crystal  symmetry  case  method  remark  result  experiment
ZrS2  -  sheet  HSE06@PBE  -  ionization potential (IP) 6.88 eV  -
Sn2ZrNbO6  R3m, no. 160  -  PBEsol  -  volume per atom 14.0 Å³/atom  -
Pb3HfTi2O9  Cm, no. 8  -  HSE06  -  theoretical minimum direct band gap 3.796 eV  -
Ta3SbO10  Pmm2, no. 25  ε_[001] = -1.2%, uniaxial  PET-OMAD-S (machine-learned potential)  -  energy difference ΔE with respect to the unstrained lattice 1.646 meV/atom; applied uniaxial stress (σ > 0 for tension) -3.201 GPa  -
ScPb2NbO6  Amm2  -  r2SCAN  doubtful  effective mass of electrons 1.04 m₀  -
AlSc3O6  R3  -1.5% uniaxial strain along [0001]  PET-MAD-S 1.6 (machine-learned potential)  -  volume per atom 10.7 Å³/atom  -
MoFeGa  I4mm, no. 107  ε_[001] = +2.4%, uniaxial  r2SCAN  doubtful  density of states N(E) averaged over approximately E_F ± 0.2 eV 0.696 states/eV per atom; average Fermi velocity 3.128 10⁵ m/s  -
InB3N4  R3m  at 3 GPa  PBE  -  a 2.780 Å; cell parameter along the c axis 28.62 Å; theoretical density 5.285 g/cc; average nearest-neighbour interatomic distance 1.596 Å; In-site bond length averaged over the 4 nearest neighbours 2.072 Å  -
CuGaSSe  Cc, no. 9  under biaxial strain of +0.75% in the (001) plane  HSE06+D3(BJ)-ATM  -  theoretical minimum direct band gap 1.497 eV  unstrained CuGaSSe (I-42d): optical gap = 1.92 eV (absorption)
wurtzite cadmium(II) selenide  P6_3mc, no. 186  ε_[0001] = +1%, uniaxial  PBEsol  -  wavenumber of the lowest-lying optical phonon at the Brillouin zone centre (negative if imaginary) 33.72 cm⁻¹  -
Sb2SSeTe  R3m, no. 160  -  GW (G₀W₀@PBE)  -  theoretical minimum direct band gap 0.638 eV  -
ordered TiSn0.5Si0.5O4  Pmmm, no. 47  at p = 16 GPa  SevenNet-0 (machine-learned potential)  -  volume per atom 10.0 Å³/atom  -